A Zn atom (bonded to 5 O at 1.96 to 2.40 Å) in non-crystalline InGaZnO$_4$ formed by cooling at 3 kelvin per picosecond (defect-free, melt-quenched sample 2) was studied in HSE06 on r2SCAN geometries (remark: such values missed their lab check; a learned potential made the glass), where its electric quadrupole interaction constant C_Q(⁶⁷Zn) equals -28.0 MHz.
A surface O atom (bonded to H and Si, and to Zr of the adsorbate; level with the adsorbate-free surface's top heavy atom) beside the adsorbed product of the step Zr-O-H* + Hf(NMe2)4 → Zr-O-Hf(NMe2)3* + HNMe2 (earlier: ZrCl4 binds at O-H and loses Cl as HCl, then H2O replaces the grafted group's Cl with OH, releasing HCl (three times)) on (101) face of alpha-cristobalite SiO$_2$ carrying 4.9 hydroxyls per square nanometre as single silanols (adsorbed at a surface density of 0.61 × 10¹⁴ per cm²) was studied in HSE06 ΔSCF on r2SCAN+rVV10 geometries (remark: its lab check passed, but had no case like this; the product may have lower forms), where its E$_B$(O 1s) (adsorbate-free surface E$_{vac}$ = 0, calibrated to one experimental line) equals 539.42 eV and its O 1s relative binding energy (substrate line set to zero) equals 1.47 eV.
Within DD-PBE0 on HSE06 geometries, interstitial Co in diamond cubic Si [Fd-3m] (charge +1, spin 1, about Td symmetry, nucleus: Si with 4 Si at 2.36 to 2.39 Å and 1 Co at 2.74 Å, 2.74 Å from the atom with the most spin, mean of 6 alike) is found to have a local spin population from Voronoi analysis of 0.001 electrons.
The reaction Ru(tmm)(CO)3 → C7H5O3Ru* + H* (by C-H scission; Ru(tmm)(CO)3 = tricarbonyl(trimethylenemethane)ruthenium) at a full inhibitor layer of HCOOH (bound by HCOOH → CHO2* + ½ H2; 7.6 per nm²) on bare Ru(0001) slab (1.57 nm² surface unit cell, gas-phase pressure of 10 Pa) was studied in transition-state theory on r2SCAN+rVV10 (remark: not checked against measurements; a higher saddle may lie on the way; an unconfirmed saddle; assumes that the H is carried off; the inhibitors move aside, over an unknown barrier; with estimated vibrations), where its log10 of the net rate per site in s⁻¹ at 150 °C, for this reaction in the absence of competing ones equals -30.8, its log10 of the net rate per site in s⁻¹ at 250 °C, for this reaction in the absence of competing ones equals -25.2 and its log10 of the net rate per site in s⁻¹ at 350 °C, for this reaction in the absence of competing ones equals -21.3.